Calculations on Ti_Si-C_Si in 4H-SiC (4H polytype, charge 0, on the Si site with 4 C at 1.88 to 1.89 Å, atom: Ti with 4 C at 1.99 to 2.04 Å, part of the defect) with HSE06 ΔSCF on r2SCAN geometries (remark: such values missed their lab check, which had only other elements) yield a Ti 2p BE shift referenced to the titanium-on-silicon defect with charge 0 of -0.06 eV.